Ba4CuZn (space group P4/mmm, No. 123) (using the Ba4AgZn cell parameters) was studied in r2SCAN meta-GGA, where its phonon-limited basal-plane resistivity at 300 K equals 79.58 μΩ-cm, its ρph(300 K) along c equals 79.11 μΩ-cm, its λep equals 0.660 and its 300 K electron mean free path equals 3.265 nm.